When Cl at the Σ3 (112)[1-10] symmetric tilt grain boundary in fcc Ir (substituting for Ir, 2.76 solute atoms per nm²) is calculated with r2SCAN, the shortest Cl-Ir distance is 2.32 Å, the Bader charge of the Cl solute is -0.29 e and the expansion normal to the boundary, relative to the clean one is 0.07 Å.